r2SCAN gives Sm4Re3Al5 (space group P21/m) (no spin) a V/N of 20.0 Å3/atom.
r2SCAN gives HfTa2GeC2 (space group P63/mmc, no. 194) a crystal density of 13.02 g/cm^3, a ΔE vs. competing phases of 20 meV atom⁻¹, a cohesive energy Ec of 7.61 eV per atom and a total DOS at the Fermi energy of 0.35 per eV per atom.
r2SCAN gives the (10-2) surface of β-sulfur trioxide (space group P21/c, no. 14) a surface formation energy of 0.03 J/m2.
r2SCAN predicts that Fe3GaGe2 (space group P6/mmm, no. 191) has a shear modulus μ of 78 GPa and a Young's modulus of 194 GPa.
r2SCAN gives Y3Ni2ZnN (space group Fd-3m) a net magnetization of 0.00 μB per atom.
r2SCAN gives Ni4Ga2Ge5 (space group R3m) a V/N of 14.6 Å3/atom.
r2SCAN gives Er3ZnN (space group Pnma, no. 62) (remark: 4f moments left out) a net magnetization of 0.00 μB per atom.
r2SCAN predicts that Fe3Ir (space group Fm-3m) has a crystal density of 11.74 g/cm^3, a ΔE vs. competing phases of 7 meV atom⁻¹, a cohesive energy Ec of 5.44 eV per atom and a total DOS at the Fermi energy of 0.28 per eV per atom.